First-principles data

When a film with its surfaces parallel to the (100) planes of MnP (approx. thickness 8 Å, Te instead of the outermost P) is calculated with DFT-LDA, the mean distance to the nearest neighbour is 2.301 Å, the height between the outermost atoms is 8.846 Å and the distance from a replaced site to the nearest atom of the rest of the film is 2.663 Å.
We ran HSE06@PBE on tetragonal In$_2$GaP$_3$ (space group I$\bar{4}$m2, no. 119) and found that its theoretical band gap is 1.6 eV.